C5H10N2O6 (P21) / r2SCAN+rVV10 / number of 2p electrons per nitrogen atom in filled states: 4.2 / DOS-weighted average of E − E_VBM over occupied N 2p states: -4.54 eV
Fe1 Sc2 (No. 139) / r2SCAN / mean Bader basin volume V_Bader of Sc: 13.9 Å³ / mean Bader basin volume V_Bader of Fe: 28.1 Å³
Au5 Ba2 Zn5 (No. 47) / r2SCAN / N(E_F): 0.40 per eV per atom
Bi1 Cr2 O6 Sc1 (No. 146) / HSE06 / largest unsigned sphere-projected magnetic moment among chromium sites: 2.46 μ_B
Au1 Ir3 Si4 Y2 (No. 115) / r2SCAN / ε″ (interband, 3 eV): 8.0 / ε″ (interband, 5 eV): 8.6
Ba4 F1 O3 (No. 221) / r2SCAN / L*: 19 / CIELAB red-green coordinate a*: 47 / CIELAB yellow-blue coordinate b*: -6 / metric chroma C*_ab: 48
Au3 Bi1 Ga2 (No. 59) / r2SCAN / Au 5d projected DOS at the Fermi level (states/eV per Au atom): 0.083 / Ga 4s projected DOS at the Fermi level (states/eV per Ga atom): 0.073 / Ga 4p projected DOS at the Fermi level (states/eV per Ga atom): 0.27 / Bi 6s projected DOS at the Fermi level (states/eV per Bi atom): 0.020 / Bi 6p projected DOS at the Fermi level (states/eV per Bi atom): 0.60
Ba3Cr2H12 (P-3m1) / r2SCAN / hole eff. mass (ab plane): 26 m0
WMoB2 (I-4m2) / r2SCAN / reflectance at 450 nm: 55 % / reflectance at 550 nm: 65 % / reflectance at 633 nm: 62 % / reflectance at 650 nm: 62 %
Mg3 Sc2 (No. 166) / r2SCAN / scandium site moment: 0.27 μ_B
Ag1 La1 Sn1 (No. 62) / r2SCAN / unscreened intraband plasma energy: 1.65 eV / minimum unscreened plasma energy over polarizations: 1.32 eV / lowest plasmon excitation energy: 11.93 eV / solar energy absorption of an opaque layer: 50 % / visible light transmittance of a 10 nm film: 24 % / hyperbolic bandwidth: 0.00 eV
Cs4 Pu3 S8 Sc1 (No. 166) / r2SCAN+rVV10 / electron effective mass in the ab plane: 6.8 m0 / electron effective mass along c: 43 m0
C7H12N2O3 (No. 2) / r2SCAN / band gap E_g neglecting spin-orbit coupling (r2SCAN): 4.32 eV
Cu2 Zr3 (No. 123) / r2SCAN / ΔH_f: -0.09 eV/atom
Ba2 Ga2 Sr1 (No. 164) / r2SCAN / magnetic moment per atom: 0.00 μ_B/atom
In1 Pd3 Sn2 (No. 63), 119Sn Mössbauer spectrum / r2SCAN / δ_IS (Sn, rel. to CaSnO3 or SnO2): 1.98 mm/s / tin quadrupole splitting Δ: -0.63 mm/s / EFG V_zz (Sn): 7.38 ×10²¹ V/m² / quadrupole asymmetry parameter for tin: 0.43
B1 Ga1 H3 Na1 O10 P2 (No. 15) / r2SCAN / ΔH_f: -2.10 eV/atom
Y6GeAs2Te3 (C2/m) / r2SCAN+rVV10 / number of 4d electrons per yttrium atom in filled states: 2.0 / number of 4s electrons per germanium atom in filled states: 1.3 / DOS-weighted average of E − E_F over occupied Ge 4s states: -8.56 eV / number of 4p electrons per germanium atom in filled states: 3.3 / DOS-weighted average of E − E_F over occupied Ge 4p states: -2.06 eV / number of 4s electrons per arsenic atom in filled states: 1.5
ZrNiAuAl (P-3m1) / r2SCAN / elastic modulus c11: 259 GPa / elastic modulus c12: 111 GPa / elastic modulus c13: 98.3 GPa / elastic modulus c33: 248 GPa / elastic modulus c44: 67.2 GPa / elastic modulus c14: -19.5 GPa
Ce1 Mg1 Sn1 (No. 62), 119Sn Mössbauer spectrum / r2SCAN / δ_IS (Sn, rel. to CaSnO3 or SnO2): 1.80 mm/s / tin quadrupole splitting Δ: -0.98 mm/s / EFG V_zz (Sn): 11.8 ×10²¹ V/m² / quadrupole asymmetry parameter for tin: 0.15
Ba6 Cl1 I2 N3 (No. 164) / r2SCAN+rVV10 / mean Bader effective charge Q_B of Ba: 1.34 e / mean Bader effective charge Q_B of N: -1.86 e / mean Bader effective charge Q_B of I: -0.79 e / mean Bader effective charge Q_B of Cl: -0.85 e
Au5 Cu1 In2 (No. 55) / r2SCAN / unscreened intraband plasma energy: 7.17 eV / minimum unscreened plasma energy over polarizations: 6.88 eV / −ε_1/ε_2 at 633 nm: 1.2 / solar energy absorption of an opaque layer: 22 % / visible light transmittance of a 10 nm film: 29 % / hyperbolic bandwidth: 0.00 eV
Bi2 In1 Zr1 (No. 123) / r2SCAN+rVV10 / optical absorption per unit volume of a small spherical particle in water between 400 and 700 nm: 16 μm²/μm³ / optical absorption per unit volume of a small spherical particle in water between 700 and 1350 nm: 3.9 μm²/μm³
MnFeB2 (Amm2) / r2SCAN / ΔH_f: -0.39 eV/atom